Computed values

- Pt2TeSe (space group R3m): r2SCAN+rVV10 exfoliation energy per unit area 41.9 meV/Å^2, per-atom exfoliation energy 134 meV per atom, N(EF) of the monolayer 0.57 per eV per atom, vacuum potential jump across the isolated layer 0.45 eV, layer thickness d (between outermost atomic centres) 3.96 Å
- SrHf0.25Sn0.75O3 (space group #140), randomly mixed alloy: r2SCAN (remark: The cell didn't keep the structure that is given, since the atoms of one kind of site moved 0.32 Å together, so its values are those of a distorted form) ⟨Hf–O⟩ bond length 2.07 Å, ⟨Sn–O⟩ bond length 2.06 Å